Calculated properties

## W2MoSi6 (tungsten molybdenum silicide) (C222), biaxial ε_∥ = +1%, (001) plane
PBEsol results
remark: without LO-TO splitting
highest zone-center phonon frequency: 421 cm⁻¹

## GaAlN2 (P3m1), P3m1 order with 12% unlike pairs
PBE results
volume: 11.2 Å³ per atom

## MoW3S2Se6, 2D form, biaxial in-plane strain ε = +3%
PET-OMat-S (machine-learned potential) results
energy relative to the unstrained cell: 23.61 meV/atom
mean in-plane stress, positive in tension: 3.856 N/m

## Sn2SiGeSe8 (P-1), at 4 GPa
PBEsol results
longest distance from Se to its first shell of neighbours: 2.913 Å
change in volume: -8.114 %

## Ba2BiNbO6 (barium bismuth niobium oxide) (Amm2)
PBE results
formation energy: -2.39 eV per atom

## CdZn3SO3 (Pm), biaxial ε_∥ = +0.75%, (001) plane
PET-OMat-S (machine-learned potential) results
lowest optical phonon at the zone centre (negative if imaginary): 40.09 cm⁻¹

## β-TiBr3 (P63/mcm), +3.6% biaxial strain in the (0001) plane
PBE+D3(BJ) results
remark: doubtful
density of states within about 0.2 eV of the Fermi level: 0.638 states/eV per atom
spin polarisation near the Fermi level: 64.17 %

## CuNiSeTe (R3m), at 8 GPa
PBEsol results
lattice constant a: 3.584 Å
lattice constant c: 17.25 Å
density: 8.533 g/cm³
mean distance to the nearest neighbour: 2.461 Å
shortest distance from Se to its first shell of neighbours: 2.413 Å
longest distance from Se to its first shell of neighbours: 2.479 Å

## MnCoAs (manganese cobalt arsenide) (P4/nmm), biaxial ε_∥ = -1%, (001) plane
PBEsol results
lattice constant a: 3.548 Å
lattice constant c: 5.936 Å
density: 8.393 g/cm³
mean distance to the nearest neighbour: 2.358 Å
shortest distance from Co to its first shell of neighbours: 2.332 Å
longest distance from Co to its first shell of neighbours: 2.682 Å

## Ni4GeSi3 (Pm), biaxial ε_∥ = +1.2%, (001) plane
PBEsol results
lattice constant a: 5.245 Å
lattice constant b: 3.406 Å
lattice constant c: 5.513 Å
density: 6.603 g/cm³
mean distance to the nearest neighbour: 2.290 Å
shortest distance from Ni to its first shell of neighbours: 2.269 Å

## Cs2Te (P63/mmc)
PET-OMat-S (machine-learned potential) results
volume: 50.7 Å³ per atom

## KLaSi4 (potassium lanthanum silicide) (Pmmm)
PBE results
density of states within about 0.2 eV of the Fermi level: 0.317 states/eV per atom

## Al3V2As3 (aluminum vanadium arsenide) (R32), ferromagnetic
MS2 results
density of states within about 0.2 eV of the Fermi level: 0.548 states/eV per atom
spin polarisation near the Fermi level: -6.36 %
largest spin moment on one atom: 1.424 μB

## ScInZr2N4 (scandium indium zirconium nitride) (Cmmm)
PET-OMat-S (machine-learned potential) results
bulk modulus: 202 GPa

## LiInO2 (lithium indium oxide) (P4/mmm), at 5 GPa
vdW-DF2 results
density of states within about 0.2 eV of the Fermi level: 0.151 states/eV per atom
mean Fermi velocity: 2.257 10⁵ m/s

## antiperovskite Na3OI, biaxial ε_∥ = +1.2%, (001) plane
PBE results
density: 3.252 g/cm³
mean distance to the nearest neighbour: 2.572 Å
shortest distance from Na to its first shell of neighbours: 2.352 Å
longest distance from Na to its first shell of neighbours: 2.398 Å
strain normal to the (001) plane: -0.738 %